{"formula": "BaO6SrZr2", "sg": "Imm2", "xc": "r2SCAN+rVV10", "remark": "doubtful: it includes the strain energy of another functional's geometry", "excess enthalpy over a mechanical mixture of Imma SrZrO3 and Imma BaZrO3 [meV per atom]": 10.16}
{"formula": "(110)-oriented chalcopyrite lithium aluminum telluride surface", "case": "6.7 Å film", "xc": "DFT-LDA", "calculated energy band gap [eV]": 1.83}
{"formula": "Ir8Y3Zr", "sg": "Cm", "case": "neutral Y-site vacancy (VY) (next to 12 Ir, 1 Y and 3 Zr), 36-atom cell", "xc": "HSE12s", "remark": "doubtful: the average over energy may be far from the value at the Fermi level itself, and can even change the other way", "density of states N(E) averaged over approximately E_F ± 0.4 eV [states/eV per atom]": 0.589}
{"formula": "Cl4Fr2Mn", "sg": "I4/mmm", "case": "neutral Cl-site vacancy (VCl) (next to 1 Mn), 28-atom cell, from the pure elements", "xc": "HSE06 hybrid DFT", "formation energy [eV]": 4.39}